DFT results

the (001) Sc3AlN4 surface (Pmmn) (12.3 Å thick film) was studied in HSE06, where its theoretical direct band gap equals 1.643 eV.